First-principles data

[HSE06+BSE] cubic trisilicon tetranitride, (111) plane strained biaxially by -1.5%: 589 nm reflectivity = 15.07 %, real part of the complex refractive index at 589 nm = 2.269; vs measured: unstrained Si3N4 (phase not stated): refractive index = 2 (at 500 nm)
[DFT (r2SCAN)] UNi4Zn (#216): 589 nm reflectivity = 60.78 %, real part of the complex refractive index at 589 nm = 3.951, extinction coefficient at 589 nm = 3.972, real part of the complex refractive index at 193 nm = 1.369, extinction coefficient at 193 nm = 2.564
[DFT (r2SCAN)] Ti3Nb3Pb2 (R32): 589 nm reflectivity = 56.76 %, extinction coefficient at 589 nm = 3.468, real part of the complex refractive index at 193 nm = 1.807, extinction coefficient at 193 nm = 2.348
[TM] ZrAg5 (#123): 589 nm reflectivity = 74.03 %, real part of the complex refractive index at 589 nm = 1.309, extinction coefficient at 589 nm = 3.851, real part of the complex refractive index at 193 nm = 1.036, extinction coefficient at 193 nm = 1.453